{"compound": "gas-phase oxidative addition Rh(hfac)(CO)2 + N2H4 → Rh(hfac)(NH2)2(CO)2", "system": "hfac: hexafluoroacetylacetonate", "method": "transition-state theory with Eckart tunneling on r2SCAN-D4//ωB97X-D3(BJ)", "remark": "the same calculation in ωB97M-V missed its lab check on rates; spin-contaminated; may be far slower at low pressure", "log10 of the bimolecular rate constant in cm³/(molecule·s) at 100 °C (high-pressure limit)": -34.9, "log10 of the bimolecular rate constant in cm³/(molecule·s) at 200 °C (high-pressure limit)": -30.5, "log10 of the bimolecular rate constant in cm³/(molecule·s) at 300 °C (high-pressure limit)": -27.6, "log10 of the bimolecular rate constant in cm³/(molecule·s) at 400 °C (high-pressure limit)": -25.6}
{"compound": "gas-phase formation of AlH(CH3)Cl and Si(CH3)4 from AlH(CH3)2 and SiCl(CH3)3 via ligand exchange", "method": "transition-state theory with Eckart tunneling on ωB97M-V//ωB97X-D3(BJ)", "remark": "not checked against measurements", "log10 of the bimolecular rate constant in cm³/(molecule·s) at 100 °C (high-pressure limit)": -27.7, "log10 of the bimolecular rate constant in cm³/(molecule·s) at 200 °C (high-pressure limit)": -25.1, "log10 of the bimolecular rate constant in cm³/(molecule·s) at 300 °C (high-pressure limit)": -23.4, "log10 of the bimolecular rate constant in cm³/(molecule·s) at 400 °C (high-pressure limit)": -22.1}
{"compound": "bimolecular oxidative-addition reaction between Ir(CH2CHCH2)(CO)3(g) and CH4(g) producing IrH(CH2CHCH2)(CH3)(CO)3(g)", "method": "transition-state theory with Eckart tunneling on PW6B95-D3(BJ)//ωB97X-D3(BJ)", "remark": "the same calculation in ωB97M-V missed its lab check on rates; may be far slower at low pressure", "log10 of the bimolecular rate constant in cm³/(molecule·s) at 100 °C (high-pressure limit)": -36.5, "log10 of the bimolecular rate constant in cm³/(molecule·s) at 200 °C (high-pressure limit)": -31.4, "log10 of the bimolecular rate constant in cm³/(molecule·s) at 300 °C (high-pressure limit)": -28.0, "log10 of the bimolecular rate constant in cm³/(molecule·s) at 400 °C (high-pressure limit)": -25.6}
{"compound": "gas-phase protolysis WHCp2I + HI → WCp2I2 + H2", "method": "transition-state theory with Eckart tunneling on PBE0-D3(BJ)//ωB97X-D3(BJ)", "remark": "the same calculation in ωB97M-V missed its lab check on rates", "log10 of the bimolecular rate constant in cm³/(molecule·s) at 100 °C (high-pressure limit)": -28.8, "log10 of the bimolecular rate constant in cm³/(molecule·s) at 200 °C (high-pressure limit)": -25.4, "log10 of the bimolecular rate constant in cm³/(molecule·s) at 300 °C (high-pressure limit)": -23.2, "log10 of the bimolecular rate constant in cm³/(molecule·s) at 400 °C (high-pressure limit)": -21.6}
{"compound": "gas-phase protolysis SiH(CH3)3 + CH3C(O)OH → Si(CH3)3(OC(CH3)(O)) + H2", "method": "transition-state theory with Eckart tunneling on ωB97M-V//ωB97X-D3(BJ)", "remark": "this method missed its lab check on rates", "log10 of the bimolecular rate constant in cm³/(molecule·s) at 100 °C (high-pressure limit)": -30.0, "log10 of the bimolecular rate constant in cm³/(molecule·s) at 200 °C (high-pressure limit)": -26.8, "log10 of the bimolecular rate constant in cm³/(molecule·s) at 300 °C (high-pressure limit)": -24.7, "log10 of the bimolecular rate constant in cm³/(molecule·s) at 400 °C (high-pressure limit)": -23.1}
{"compound": "gas-phase ligand exchange via proton transfer Ti(CH3)Cl3 + HN(CH3)2 → Ti(N(CH3)2)Cl3 + CH4", "method": "transition-state theory with Eckart tunneling on PW6B95-D3(BJ)//ωB97X-D3(BJ)", "remark": "the same calculation in ωB97M-V missed its lab check on rates", "log10 of the bimolecular rate constant in cm³/(molecule·s) at 100 °C (high-pressure limit)": -21.9, "log10 of the bimolecular rate constant in cm³/(molecule·s) at 200 °C (high-pressure limit)": -20.6, "log10 of the bimolecular rate constant in cm³/(molecule·s) at 300 °C (high-pressure limit)": -19.6, "log10 of the bimolecular rate constant in cm³/(molecule·s) at 400 °C (high-pressure limit)": -18.9}
{"compound": "the gas-phase ligand exchange GeH3CH2CH3 + Zn(C2H5)2 → GeH2(CH2CH3)2 + ZnH(C2H5)", "method": "transition-state theory with Eckart tunneling on PBE0-D3(BJ)//ωB97X-D3(BJ)", "remark": "not checked against measurements", "log10 of the bimolecular rate constant in cm³/(molecule·s) at 100 °C (high-pressure limit)": -34.0, "log10 of the bimolecular rate constant in cm³/(molecule·s) at 200 °C (high-pressure limit)": -30.2, "log10 of the bimolecular rate constant in cm³/(molecule·s) at 300 °C (high-pressure limit)": -27.7, "log10 of the bimolecular rate constant in cm³/(molecule·s) at 400 °C (high-pressure limit)": -25.9}
{"compound": "the gas-phase protolysis Ga(C2H5)2(OH) + H2O → Ga(C2H5)(OH)2 + C2H6", "method": "transition-state theory with Eckart tunneling on ωB97M-V//ωB97X-D3(BJ)", "remark": "this method missed its lab check on rates", "log10 of the bimolecular rate constant in cm³/(molecule·s) at 100 °C (high-pressure limit)": -21.0, "log10 of the bimolecular rate constant in cm³/(molecule·s) at 200 °C (high-pressure limit)": -19.5, "log10 of the bimolecular rate constant in cm³/(molecule·s) at 300 °C (high-pressure limit)": -18.5, "log10 of the bimolecular rate constant in cm³/(molecule·s) at 400 °C (high-pressure limit)": -17.7}
{"compound": "gas-phase protolysis MoO2(acac)2 + CH3OH → MoO2(CH3O)(acac) + Hacac", "system": "Hacac: acetylacetone (enol), acac: acetylacetonate", "method": "transition-state theory with Eckart tunneling on ωB97M-V//ωB97X-D3(BJ)", "remark": "this method missed its lab check on rates; overstated, as the saddle lies below the reactants", "log10 of the bimolecular rate constant in cm³/(molecule·s) at 100 °C (high-pressure limit)": -13.4, "log10 of the bimolecular rate constant in cm³/(molecule·s) at 200 °C (high-pressure limit)": -13.7, "log10 of the bimolecular rate constant in cm³/(molecule·s) at 300 °C (high-pressure limit)": -13.9, "log10 of the bimolecular rate constant in cm³/(molecule·s) at 400 °C (high-pressure limit)": -14.0}
{"compound": "abstraction RuH2(PF3)4(g) + H(g) → RuH(PF3)4(g) + H2(g)", "method": "transition-state theory with Eckart tunneling on ωB97M-V//ωB97X-D3(BJ)", "remark": "not checked against measurements", "log10 of the bimolecular rate constant in cm³/(molecule·s) at 100 °C (high-pressure limit)": -11.2, "log10 of the bimolecular rate constant in cm³/(molecule·s) at 200 °C (high-pressure limit)": -11.0, "log10 of the bimolecular rate constant in cm³/(molecule·s) at 300 °C (high-pressure limit)": -10.8, "log10 of the bimolecular rate constant in cm³/(molecule·s) at 400 °C (high-pressure limit)": -10.7}
{"compound": "gas-phase ligand exchange Hf(N(CH3)2)3Cp + BH3 → HfH(N(CH3)2)2Cp + BH2N(CH3)2", "method": "transition-state theory with Eckart tunneling on ωB97M-V//ωB97X-D3(BJ)", "remark": "not checked against measurements; in ωB97M-V at 300 °C it's limited by collisions, so only an upper bound; overstated, as the saddle lies below the reactants", "log10 of the bimolecular rate constant in cm³/(molecule·s) at 100 °C (high-pressure limit)": -9.2, "log10 of the bimolecular rate constant in cm³/(molecule·s) at 200 °C (high-pressure limit)": -9.2, "log10 of the bimolecular rate constant in cm³/(molecule·s) at 300 °C (high-pressure limit)": -9.1, "log10 of the bimolecular rate constant in cm³/(molecule·s) at 400 °C (high-pressure limit)": -9.1}
{"compound": "gas-phase formation of SnH4 and BH2Cl from SnH3Cl and BH3 via ligand exchange", "method": "transition-state theory with Eckart tunneling on PBE0-D3(BJ)//ωB97X-D3(BJ)", "remark": "not checked against measurements; overstated, as the saddle lies below the reactants", "log10 of the bimolecular rate constant in cm³/(molecule·s) at 100 °C (high-pressure limit)": -11.9, "log10 of the bimolecular rate constant in cm³/(molecule·s) at 200 °C (high-pressure limit)": -12.0, "log10 of the bimolecular rate constant in cm³/(molecule·s) at 300 °C (high-pressure limit)": -12.1, "log10 of the bimolecular rate constant in cm³/(molecule·s) at 400 °C (high-pressure limit)": -12.2}
{"compound": "the gas-phase protolysis HfI4 + HN(CH3)2 → Hf(N(CH3)2)I3 + HI", "method": "transition-state theory with Eckart tunneling on PW6B95-D3(BJ)//ωB97X-D3(BJ)", "remark": "the same calculation in ωB97M-V missed its lab check on rates", "log10 of the bimolecular rate constant in cm³/(molecule·s) at 100 °C (high-pressure limit)": -21.0, "log10 of the bimolecular rate constant in cm³/(molecule·s) at 200 °C (high-pressure limit)": -19.5, "log10 of the bimolecular rate constant in cm³/(molecule·s) at 300 °C (high-pressure limit)": -18.5, "log10 of the bimolecular rate constant in cm³/(molecule·s) at 400 °C (high-pressure limit)": -17.7}
{"compound": "gas-phase ligand exchange TaH3Cp2 + AlCl3 → TaH2Cp2Cl + AlHCl2", "method": "transition-state theory with Eckart tunneling on ωB97M-V//ωB97X-D3(BJ)", "remark": "not checked against measurements; overstated, as the saddle lies below the reactants; the pair may be trapped as a complex", "log10 of the bimolecular rate constant in cm³/(molecule·s) at 100 °C (high-pressure limit)": -17.3, "log10 of the bimolecular rate constant in cm³/(molecule·s) at 200 °C (high-pressure limit)": -16.1, "log10 of the bimolecular rate constant in cm³/(molecule·s) at 300 °C (high-pressure limit)": -15.9, "log10 of the bimolecular rate constant in cm³/(molecule·s) at 400 °C (high-pressure limit)": -15.8}
{"compound": "gas-phase reaction of Rh(C2H4)2(acac) with Si2H6 to give Rh(C2H4)2(SiH3)2(acac)", "system": "acac: acetylacetonate", "method": "transition-state theory with Eckart tunneling on PBE0-D3(BJ)//ωB97X-D3(BJ)", "remark": "the same calculation in ωB97M-V missed its lab check on rates; may be far slower at low pressure", "log10 of the bimolecular rate constant in cm³/(molecule·s) at 100 °C (high-pressure limit)": -22.6, "log10 of the bimolecular rate constant in cm³/(molecule·s) at 200 °C (high-pressure limit)": -21.0, "log10 of the bimolecular rate constant in cm³/(molecule·s) at 300 °C (high-pressure limit)": -19.9, "log10 of the bimolecular rate constant in cm³/(molecule·s) at 400 °C (high-pressure limit)": -19.1}
{"compound": "gas-phase ligand exchange via proton transfer ZrCl4 + HN(CH3)2 → Zr(N(CH3)2)Cl3 + HCl", "method": "transition-state theory with Eckart tunneling on PBE0-D3(BJ)//ωB97X-D3(BJ)", "remark": "the same calculation in ωB97M-V missed its lab check on rates", "log10 of the bimolecular rate constant in cm³/(molecule·s) at 100 °C (high-pressure limit)": -21.1, "log10 of the bimolecular rate constant in cm³/(molecule·s) at 200 °C (high-pressure limit)": -19.5, "log10 of the bimolecular rate constant in cm³/(molecule·s) at 300 °C (high-pressure limit)": -18.4, "log10 of the bimolecular rate constant in cm³/(molecule·s) at 400 °C (high-pressure limit)": -17.7}